DFT results

DFT (r2SCAN) predicts that MoPt6Cu (P4/mmm) has a real part of the dielectric function at 633 nm of -18 and an ε_2 at 633 nm of 53.
r2SCAN+rVV10 predicts that BaSrAu2As2 (P-3m1) has a real part of the dielectric function at 633 nm of 13 and an ε_2 at 633 nm of 11.